Simulation summary

1. hexagonal boron nitride, N(B)–Be(B) pair, at the measured lattice, charge 0, spin 1/2, about Cs symmetry, nucleus: B with 3 N at 1.43 to 1.48 Å, 2.47 Å from the atom with the most spin: HSE06 boron-11 quadrupole coupling constant (QCC) 3.44 MHz, nuclear quadrupole coupling asymmetry η 0.36, N↑ − N↓ in the atom's Voronoi cell 0.009 electrons, integrated p spin density inside the atomic PAW sphere 0.001 electrons